Compound & Symmetry & Case & Theory & Remark & Result \\
\hline
NiPt$_{5}$GeSi$_{2}$ (100) & I$\bar{4}$m2 & 7.8 Å thick layer & vdW-DF2 & doubtful & N(E) within ~0.2 eV of E$_{F}$ 0.453 states/eV per atom \\
TiPt$_{4}$Si$_{3}$ & Cmm2 & - & PET-OMat-S (machine-learned potential) & doubtful: the cells may differ in a second way, such as a distortion that only some of them made, so their differences needn't come from the stated change & average volume per atom 15.3 Å³ per atom \\
Y2NiZn & Fm-3m & Pt substituting for Ni, 1 in 8 & DFT-HSE06 & - & substitutional energy -2.14 eV \\
InKS & Cmcm & - & DFT-PBEsol & - & arithmetic mean of the Voigt and Reuss shear moduli 12.49 GPa; E$_{Hill}$ 31.98 GPa; VRH Poisson's ratio 0.280; longitudinal sound velocity v$_{l}$ (polycrystalline) 3.387 km s⁻¹; speed of sound (shear waves, polycrystal) 1.872 km s⁻¹; elastic Debye temperature θ$_{D}$ 202.4 K \\
Hg$_{2}$CdTe$_{3}$ (010) & Cc & 6.9 Å thick layer & Stillinger-Weber (force field) & - & γ$_{surf}$ 0.51 J/m² \\
BeRbCl$_{3}$ & C2/m & fluorine replacing chlorine (4-fold site), site fraction 1/18 & PET-MAD-S 1.6 (machine-learned potential) & - & substitutional energy -2.10 eV \\
SnCu$_{2}$Te$_{3}$ (010) & Imm2 & 12.9 Å thick layer & WC & - & γ$_{surf}$ 0.40 J/m² \\
In$_{4}$Cu$_{3}$Ni$_{5}$ & P2/m & aluminum replacing indium (next to 3 Cu and 7 Ni), site fraction 1/8 & r²SCAN-L & - & N(E) within ~0.4 eV of E$_{F}$ 0.526 states/eV per atom \\
In$_{2}$BaO$_{4}$ & P2$_{1}$/m & - & SevenNet-0 (machine-learned potential) & - & formation energy -1.94 eV per atom \\
NiPtFe$_{2}$ (11$\bar{2}$0) & R$\bar{3}$m & 6.5 Å thick layer & DFT-r2SCAN & - & N(E) within ~0.2 eV of E$_{F}$ 0.769 states/eV per atom; spin polarization around the Fermi energy -62.20 %; maximum atom-resolved spin moment 3.307 Bohr magnetons \\
Sc3Pd7 & C2/m & (100) surface, 21.1 Å film & HSE12s & - & calculated band gap 0.00 eV \\
Cu$_{2}$SrSiS$_{4}$ & I$\bar{4}$2m & bismuth replacing silicon, site fraction 1/4 & PET-MAD-S 1.6 (machine-learned potential) & - & substitutional energy 3.29 eV \\